Calculated properties

Si on Hf's site next to interstitial O in monoclinic HfO2 [P21/c] (charge -1, spin 1/2, about C1 symmetry) was studied in r2SCAN on HSE06 geometries (remark: this charge is never the stable one), where its total spin population on the Hf atoms equals -0.01 electrons, its total spin population on the O atoms equals 1.00 electrons and its total spin population on the Si atoms equals 0.01 electrons.